With HSE06 hybrid DFT, we obtain for CaSn2S3 (space group P-3m1) a bulk modulus B of 59 GPa.

Calculations on CoPtNi6 (space group P-6m2) with DFT (PBEsol) yield a bulk modulus B of 236 GPa.

With MACE-MPA-0 (machine-learned potential), we obtain for cubic perovskite cesium zinc trifluoride a bulk modulus B of 60 GPa.

Calculations on Al₂ZnB₆ (space group P6/mmm, No. 191) (in the unit cell of MgAl₂B₆) with HSE06 hybrid DFT yield a bulk modulus B of 191 GPa.

With r2SCAN meta-GGA, we obtain for SrSi₄O₉ (space group P6̄c2, No. 188) (in the unit cell of BaSi₄O₉) a bulk modulus B of 129 GPa.

Calculations on NbScSnBaO₆ (space group R3m, No. 160) with SevenNet-0 (machine-learned potential) yield a bulk modulus B of 112 GPa.

Calculations on Cu₄Sc₃ (space group I4/mmm, No. 139) with r2SCAN meta-GGA yield a bulk modulus B of 95 GPa.

With MACE-MPA-0 (machine-learned potential), we obtain for Y₄SeTe₅ (space group C2/m, No. 12) a bulk modulus B of 29 GPa.

With SevenNet-l3i5 (machine-learned potential), we obtain for Al₄CuPtLa₂ (space group Amm2, No. 38) a bulk modulus B of 75 GPa.

With BEEF-vdW, we obtain for PtRaCl₆ (space group R3̄m, No. 166) a bulk modulus B of 17 GPa.

Calculations on NiPt₇ (space group I4/mmm, No. 139) with r2SCAN meta-GGA (remark: not the ground state) yield a bulk modulus B of 262 GPa.

Calculations on Ru₈W (space group I4/mmm, No. 139) with r2SCAN meta-GGA yield a bulk modulus B of 331 GPa.

With DFT-LDA, we obtain for CdNiPt₄ (space group P4/mmm, No. 123) a bulk modulus B of 251 GPa.

With r²SCAN+rVV10, we obtain for PtTe₂ (platinum ditelluride) (space group P2₁/c, No. 14) a bulk modulus B of 81 GPa.

Calculations on Pd₅FeCr₆ (space group Immm, No. 71) with PET-OMat-S (machine-learned potential) yield a bulk modulus B of 152 GPa.

Calculations on HfBa₂S₄ (space group Pbam, No. 55) with r2SCAN meta-GGA yield a bulk modulus B of 51 GPa.